DFT results

r²SCAN run on CoMnSe3 [R3c] finished: maximum magnetic moment on an individual atom = 3.67 μ_B, saturation magnetic polarisation J_s = 0.50 T, Fermi-level spin polarization magnitude = 91 %, ferromagnetic stabilization energy relative to the lowest competing magnetic order = 65 meV per magnetic atom
r²SCAN run on calcium ruthenium rhodium boride (CaRuRh2B2) [Cmmm] finished: cell volume per atom = 13.0 Å³ per atom
r2SCAN+U run on CuNi(SeO3)2 [P21/c] finished: formation enthalpy = -0.96 eV per atom
r²SCAN run on lanthanum copper palladium oxide (LaCu2Pd4O8) [I4/mmm] (remark: the magnetic order is undecided) finished: maximum magnetic moment on an individual atom = 0.36 μ_B, saturation magnetic polarisation J_s = 0.05 T, Fermi-level spin polarization magnitude = 100 %, ferromagnetic stabilization energy relative to the lowest competing magnetic order = 3 meV per magnetic atom
GGA-PBE run on lanthanum molybdenum oxide (La4Mo2O9) [I-4] finished: formation enthalpy = -2.87 eV per atom
r2SCAN+D4 run on YH2Cl [R-3m] finished: calculated E_g (freestanding monolayer) = 2.09 eV
r²SCAN run on titanium copper germanide (TiCuGe) [P63mc] finished: net spin moment = 0.00 μB/atom
optB86b-vdW run on Pb2(BF4)IF2 [Cm] finished: cell volume per atom = 18.2 Å³ per atom
DD-r2SCANH with spin-orbit coupling run on LuOCl [Pmmn] finished: E_g^dir − E_g (DD-r2SCANH) = 0.00 eV
r²SCAN run on cobalt beryllium boride (CoBeB) [Cmcm] (remark: the magnetic order is undecided) finished: maximum magnetic moment on an individual atom = 0.66 μ_B, saturation magnetic polarisation J_s = 0.00 T, Fermi-level spin polarization magnitude = 0.0 %, ferromagnetic stabilization energy relative to the lowest competing magnetic order = -1 meV per magnetic atom
r2SCAN+rVV10 run on Mg2MnPBr3 [P-3m1] finished: formation enthalpy = -1.30 eV per atom
r²SCAN run on NiSiO3 [R-3] finished: maximum magnetic moment on an individual atom = 1.64 μ_B, saturation magnetic polarisation J_s = 0.00 T, ferromagnetic stabilization energy relative to the lowest competing magnetic order = -6 meV per magnetic atom
r²SCAN run on CrSbO3 [R-3] finished: cell volume per atom = 15.4 Å³ per atom
HSE06 run on ordered Na0.5Li0.5PO3 [C2] finished: calculated E_g (direct) = 7.23 eV, ρ_calc = 2.25 g cm⁻³, ΔE vs. competing phases = 48 meV per atom
GGA-PBE run on uranium titanium antimonide (UTiSb) [P4/nmm] finished: formation enthalpy = -0.17 eV per atom
r²SCAN run on La2W3Mo2N9 [P4/mmm] finished: cell volume per atom = 12.3 Å³ per atom